{"compound": "orthorhombic ruthenium diphosphide (010)/orthorhombic lanthanum rhodate (110) junction", "method": "r2SCAN+rVV10 with HSE06 band edges", "valence offset (film less substrate) [eV]": -0.187, "conduction offset (film less substrate) [eV]": -1.29}
{"compound": "Hf₅Sn₄", "space_group": "No. 193", "method": "DFT-r2SCAN", "density [g/cm³]": 11.69, "energy above competing phases [meV/atom]": -31, "cohesive energy [eV/atom]": 5.42, "states at Fermi level [per eV per atom]": 0.41}
{"compound": "In₀.₆₈₇₅Al₀.₁₂₅Ga₀.₁₈₇₅As₀.₈₇₅Sb₀.₁₂₅/InAlAs (In fraction 0.9375) interface, (001) orientation, at the in-plane lattice constant of In₀.₉₃₇₅Al₀.₀₆₂₅As", "method": "HSE06 + spin-orbit coupling", "electron barrier from the first layer into the second [eV]": -0.100, "hole barrier from the first layer into the second [eV]": 0.129, "calculated first layer's gap [eV]": 0.404, "calculated second layer's gap [eV]": 0.433}
{"compound": "titanium carbide in contact with silicon(100)", "method": "DFT-r2SCAN", "interface energy [J/m²]": 1.01}
{"compound": "orthorhombic sodium tetrafluoroaluminate (010)/orthorhombic gadolinium aluminate (100) interface", "method": "r2SCAN+rVV10", "work of separation [J/m²]": 0.851, "shortest distance across [Å]": 2.19, "interface dipole [eV]": -1.61}
{"compound": "Fm-3m ZrO2(110) on Fd-3m C(110)", "method": "r2SCAN+rVV10", "shortest distance across [Å]": 1.47}
{"compound": "cubic iron disulfide (100)/tetragonal CZTS(100) junction", "method": "r2SCAN+rVV10 with HSE06 band edges", "valence offset (film less substrate) [eV]": -0.934, "conduction offset (film less substrate) [eV]": -0.0243}
{"compound": "orthorhombic AlO₂H(100)/cubic silicon(100) interface, fit 2", "method": "r2SCAN+rVV10", "shortest distance across [Å]": 1.87, "interface dipole [eV]": -1.50}
{"compound": "cubic rhodium(100)/triclinic HZO(001) [baddeleyite (001)] interface", "method": "r2SCAN+rVV10", "remark": "this method failed a lab check: work of separation", "work of separation [J/m²]": 1.92}
{"compound": "InAlAs (In fraction 0.9375)/In₀.₂₅Al₀.₅Ga₀.₂₅Sb interface, (110) orientation, at the in-plane lattice constant of In₀.₀₆₂₅Ga₀.₉₃₇₅Sb", "method": "HSE06 + spin-orbit coupling", "electron barrier from the first layer into the second [eV]": 1.27, "hole barrier from the first layer into the second [eV]": -0.528, "calculated first layer's gap [eV]": 0.281, "calculated second layer's gap [eV]": 1.02}
{"compound": "cubic iridium(110)/orthorhombic scandium(III) sulfide (001)", "method": "r2SCAN+rVV10 with HSE06 band edges", "remark": "this method failed a lab check: a barrier's change between two metals on one substrate", "electron barrier [eV]": 0.246, "hole barrier [eV]": 1.69}
{"compound": "hexagonal lanthanum(0001)/tetragonal tantalum phosphide (103) interface", "method": "r2SCAN+rVV10", "work of separation [J/m²]": 2.86, "shortest distance across [Å]": 2.81, "contact potential [eV]": -1.56}
{"compound": "hexagonal ZrNi₃(101̄0)/rhombohedral strontium cyanamide (011̄2) interface", "method": "r2SCAN+rVV10", "remark": "this method failed a lab check: work of separation", "work of separation [J/m²]": 1.28}
{"compound": "Ti₃VC₄", "space_group": "No. 65", "method": "DFT-r2SCAN", "bulk modulus [GPa]": 278}
{"compound": "orthorhombic calcium titanate (010)/cubic boron nitride (110) interface", "method": "r2SCAN+rVV10", "work of separation [J/m²]": 1.25, "shortest distance across [Å]": 1.46, "interface dipole [eV]": -1.29}
{"compound": "tetragonal SrTiN₂(001)/tetragonal CZTS(100) junction", "method": "r2SCAN+rVV10 with HSE06 band edges", "valence offset (film less substrate) [eV]": 0.386, "conduction offset (film less substrate) [eV]": 0.974}
{"compound": "cubic zinc selenide (110)/tetragonal thorium oxytelluride (001) junction", "method": "r2SCAN+rVV10 with HSE06 band edges", "valence offset (film less substrate) [eV]": -0.706, "conduction offset (film less substrate) [eV]": 1.09}
{"compound": "P-4m2 Si3Ge(112) [diamond structure (110)] on R-3m KLaTe2(11-20), fit 2", "method": "r2SCAN+rVV10 with HSE06 band edges", "valence offset (film less substrate) [eV]": 0.621, "conduction offset (film less substrate) [eV]": -0.513}
{"compound": "orthorhombic AuSn₄(001)/orthorhombic strontium hydride (001) interface", "method": "r2SCAN+rVV10", "remark": "this method failed a lab check: work of separation", "work of separation [J/m²]": 0.608}
{"compound": "hexagonal molybdenum ditelluride (0001)/cubic strontium fluoride (111) interface", "method": "r2SCAN+rVV10", "work of separation [J/m²]": 0.256, "shortest distance across [Å]": 3.20, "interface dipole [eV]": 0.214}
{"compound": "cubic sodium selenide (110)/cubic zinc selenide (110) interface", "method": "r2SCAN+rVV10", "work of separation [J/m²]": 0.495, "shortest distance across [Å]": 2.43, "interface dipole [eV]": -1.35}
{"compound": "cubic calcium oxide (100)/monoclinic bismuth dioxide (111̄) junction", "method": "r2SCAN+rVV10 with HSE06 band edges", "valence offset (film less substrate) [eV]": 1.12, "conduction offset (film less substrate) [eV]": 4.12}
{"compound": "cubic magnesium scandium sulfide (100)/tetragonal tin monoxide (001) junction", "method": "r2SCAN+rVV10 with HSE06 band edges", "valence offset (film less substrate) [eV]": -2.39, "conduction offset (film less substrate) [eV]": -0.0250}
{"compound": "trigonal CaMg₂As₂(101̄1)/trigonal CaCd₂P₂(101̄1) junction", "method": "r2SCAN+rVV10 with HSE06 band edges", "valence offset (film less substrate) [eV]": -0.0633, "conduction offset (film less substrate) [eV]": 0.161}
{"compound": "tetragonal trinickel phosphide (110)/cubic nickel monoaluminide (110) interface", "method": "r2SCAN+rVV10", "work of separation [J/m²]": 2.87, "shortest distance across [Å]": 2.31, "contact potential [eV]": -0.0145}
{"compound": "cubic indium phosphide (110)/cubic boron arsenide (110) junction", "method": "r2SCAN+rVV10 with HSE06 band edges", "valence offset (film less substrate) [eV]": -0.888, "conduction offset (film less substrate) [eV]": -1.26}
{"compound": "Ni₃V/amorphous zirconia interface", "method": "DFT-r2SCAN", "remark": "a learned potential made the glass; this method failed a lab check: effective work function on HfO₂", "effective work function [eV]": 4.34}
{"compound": "cubic nickel disilicide (111)/cubic cuprous oxide (111) interface", "method": "r2SCAN+rVV10", "shortest distance across [Å]": 1.65, "interface dipole [eV]": 0.231}
{"compound": "GaAs0.9375P0.0625/AlAs on GaAs(001)", "method": "HSE06 + spin-orbit coupling", "electron barrier from the first layer into the second [eV]": 0.0507, "hole barrier from the first layer into the second [eV]": 0.566, "calculated first layer's gap [eV]": 1.35, "calculated second layer's gap [eV]": 1.97}
{"compound": "Im-3m W(110) on Cm AlGa3N4(010) [wurtzite (11-20)]", "method": "r2SCAN+rVV10 with HSE06 band edges", "remark": "this method failed a lab check: a barrier's change between two metals on one substrate", "electron barrier [eV]": 1.38, "hole barrier [eV]": 2.35}
{"compound": "cubic potassium oxide (110)/tetragonal hafnium silicate (101) interface", "method": "r2SCAN+rVV10", "work of separation [J/m²]": 2.60, "shortest distance across [Å]": 1.92, "interface dipole [eV]": -2.17}
{"compound": "cubic iridium(100)/monoclinic aluminum niobate (201̄) interface", "method": "r2SCAN+rVV10", "remark": "this method failed a lab check: work of separation", "work of separation [J/m²]": 0.993}